Simulation summary

Calculations on Mo randomly substituted for Ni in orthorhombic NiSi (Pnma, no. 62) (12.0 defects per 100 lattice sites, i.e. 24% of the Ni sublattice, static lattice, directionally averaged) with PBEsol + Kubo-Greenwood (remark: a cell changed shape, which a film might not allow) yield a residual electrical resistivity of 208 μΩ-cm and a residual resistivity per unit defect concentration of 17 μΩ cm per % of sites.

With r2SCAN + Kubo-Greenwood on PBEsol geometries, we obtain for amorphous Co₃₅W₆₅ (a-Co₃₅W₆₅) (melt-quench structure, FM start, frozen ions, spin-up and spin-down conductivities added) (remark: the same calculation in PBEsol missed its lab check on glasses; spin mixing could raise it; not fully relaxed; this functional tends to overestimate metals' moments; a learned potential made the glass) a residual electrical resistivity of 135 μΩ-cm.

Calculations on F randomly substituted for W in cubic W (Im3̄m, no. 229) (mean over directions with stationary atoms, 3.0 defects for every 100 sites of the host lattice) with PBEsol + Kubo-Greenwood (remark: spin-orbit coupling, which is left out, would probably raise it; many defects may have changed form on relaxing) yield a residual electrical resistivity of 40.1 μΩ-cm and a residual resistivity per unit defect concentration of 13 μΩ cm per % of sites.

With r2SCAN + Kubo-Greenwood on PBEsol geometries, we obtain for Sb randomly substituted for Ir in cubic Ir (Fm3̄m, no. 225) (mean over directions with stationary atoms, 12.0 defects for every 100 sites of the host lattice) a residual electrical resistivity of 60.2 μΩ-cm and a residual resistivity per unit defect concentration of 5.0 μΩ cm per % of sites.